Calculations on urea phase IV (CH4N2O) (at 0.5 GPa) with rVV10 yield a lattice parameter along the a axis of 3.811 Å, a length of lattice vector b of 7.122 Å, a lattice parameter c of 4.709 Å, a crystallographic density Dx of 1.561 g/cm³, a mean nearest-neighbour (NN) spacing of 1.084 Å and a distance from oxygen to the closest atom in its first coordination shell of 1.272 Å.
With DFT-r2SCAN, we obtain for C6HfMo2Ta4Zr in Pm, monoclinic ((010) biaxial strain, ε = +1.5%) a lattice parameter along the a axis of 5.496 Å, a length of lattice vector b of 3.098 Å, a lattice parameter c of 10.60 Å, a crystallographic density Dx of 11.75 g/cm³, a mean nearest-neighbour (NN) spacing of 2.204 Å and a distance from tantalum to the closest atom in its first coordination shell of 2.168 Å.